Calculated properties

| Crystal | Space group | System | Method | E_vac − EF [eV] |
|---|---|---|---|---|
| YAgSi | P-62m | (10-10) facet, top layer half a layer of YAgSi, then Ag | r²SCAN | 3.59 |
| Cu3MgFe2O8 | R-3m | (10-11) facet, top layer half a layer of O, then O | r²SCAN | 6.83 |
| CuTiSn2S5 | Cmc21 | (021) facet, top layer Sn, then S | r2SCAN+rVV10 | 4.12 |
| CrN | P63/mmc | (10-11) facet, top layer Cr, then CrN | r²SCAN | 4.19 |
| Cu10Hg3Zn2Sn5S20 | C2 | (001) surface, ending in S over Cu, S, Sn, S, Cu, S, Hg, S, Cu and S | r²SCAN | 6.08 |
| Sb16Te3 | R-3m | (0001) facet, top layer Sb, then Sb, Sb, Sb, Sb, Sb, Sb, Sb, Sb, Sb, Sb, Sb and Sb | r2SCAN+rVV10 | 4.27 |
| Mg7Sn | I4/mmm | (001) facet, top layer 2 Mg, then 2 Mg and MgSn | r²SCAN | 3.79 |
| Ho3CrB7 | Cmcm | (100) facet, top layer Ho3CrB7, then Ho3CrB7 | r²SCAN | 3.75 |
| YMn2Ge2 | I4/mmm | (101) facet, top layer Ge, then Mn | r²SCAN | 4.75 |
| Zr3GeN | Cmcm | (001) facet, top layer ZrGe, then Zr | r²SCAN | 3.75 |
| Sr2Ti2O5 | P4/mmm | (001) surface, ending in half a plane of Sr over 2 O | r²SCAN | 2.79 |
| Rh2MnAl | Fm-3m | (100) facet, top layer MnAl, then 2 Rh | r²SCAN | 2.94 |
| Y2Co17 | R-3m | (11-20) surface, ending in half a plane of Co over Y2Co5 | r²SCAN | 3.84 |
| Ti2C | R-3m | (10-11) facet, top layer Ti, then C | r²SCAN | 3.10 |
| CrW2Te2Se4 | Pc | (100) surface, ending in Se over W, Se and Se | r2SCAN+rVV10 | 4.79 |
| Sr5Ge3 | I4/mcm | (112) facet, top layer Sr, then 2 Sr | r²SCAN | 2.37 |
| ScRuSn | I4/mmm | (103) facet, top layer Sc, then Ru | r²SCAN | 3.30 |
| CrMnAs | P4/nmm | (001) facet, top layer Mn, then As | r²SCAN | 3.43 |
| Co5Ni4 | I4/mmm | (301) surface, ending in Co5Ni4 over Co5Ni4 | r²SCAN | 4.97 |
| Sr2RhO4 | I4/mmm | (101) surface, ending in half a plane of Sr over O | r²SCAN | 2.54 |
| TmNi4Au | F-43m | (100) facet, top layer Au, then 2 Ni | r²SCAN | 4.89 |
| LaMg11Ag | C2/m | (110) facet, top layer Mg, then Mg and Mg3Ag | r²SCAN | 3.60 |
| ZnMn2Se4 | Fd-3m | (111) facet, top layer Zn, then 3 Se | r²SCAN | 5.60 |
| MnAl | Pmma | (101) facet, top layer Al, then Mn and Al | r²SCAN | 4.42 |
| Y3MgAgAu2Ga2 | Amm2 | (011) facet, top layer YAg, then Ga | r²SCAN | 3.76 |
| Sc16O15 | R-3m | (10-11) facet, top layer 3 O, then 4 Sc | r²SCAN | 2.72 |
| CaPdAgGe2 | I-4m2 | (101) facet, top layer half a layer of Ca, then Ag | r²SCAN | 3.03 |
| Ca4MgAu | F-43m | (100) facet, top layer 2 Mg, then Ca | r²SCAN | 3.04 |
| Ca2MgIr4Ge3 | P-4m2 | (101) surface, ending in half a plane of Ca over MgIr | r²SCAN | 3.17 |
| NaYbP2S6 | P-1 | (010) facet, top layer S, then P | r2SCAN+rVV10 | 4.63 |
| V8Ru | I4/mmm | (310) surface, ending in 3 V over V2Ru | r²SCAN | 3.84 |
| Mn3Al2Si3 | P-1 | (001) surface, ending in half a plane of Si over Mn | r²SCAN | 4.18 |